compound & space group & system & theory & remark & result \\
\hline
AlN & - & B_Al–Y_Al center, charge 0, atom: Y with 5 N at 2.15 to 2.68 Å, part of the defect & HSE06 ΔSCF on r2SCAN geometries & such values missed their lab check, which had only other elements & Y 3d core-level binding energy shift relative to substitutional Y on the Al site in charge state 0 0.24 eV \\
α-SnO & P4/nmm & Y_Sn–Y_Sn center, charge 0, atom: Y with 5 O at 2.17 to 2.28 Å, part of the defect & r2SCAN ΔSCF & such values missed their lab check, which had only other elements; less sure, as charge may have moved towards the hole & Y 3d core-level binding energy shift relative to substitutional Y on the Sn site in charge state +1 -0.59 eV; core-hole screening contribution to the Y 3d binding-energy shift with respect to substitutional Y_Sn with charge +1 0.25 eV \\